{"compound": "alpha-aluminum fluoride", "measured": "band gap = 11.0 eV (approximate value)", "method": "GGA-PBE", "computed energy gap [eV]": 7.4}
{"compound": "bismuth scandate", "space_group": "P4mm", "system": "at 16 GPa", "method": "LDA", "computed energy gap [eV]": 1.1}
{"compound": "ZrSi3O8", "space_group": "R3m", "system": "at 1.5 GPa", "method": "HSE06@PBE", "computed energy gap [eV]": 6.1}
{"compound": "Hf2TiNb2N5", "space_group": "R3m", "method": "GGA-PBEsol", "computed energy gap [eV]": 0.0}
{"compound": "hcp hafnium", "system": "+2% uniaxial strain along [11-20], other dimensions held", "measured": "unstrained Hf (hcp, P63/mmc): band gap = 0 eV (a metal, no gap)", "method": "GGA-PBE", "computed energy gap [eV]": 0.0}
{"compound": "Mo2Ni", "space_group": "Fm-3m", "method": "WC", "computed energy gap [eV]": 0.0}
{"compound": "Ru3Ni3P4", "space_group": "Pmm2", "system": "-1.6% uniaxial strain along [001]", "method": "GGA-PBE", "computed energy gap [eV]": 0.0}
{"compound": "CuAuTe", "space_group": "Cmcm", "method": "PBEsol+D3(BJ)", "computed energy gap [eV]": 0.0}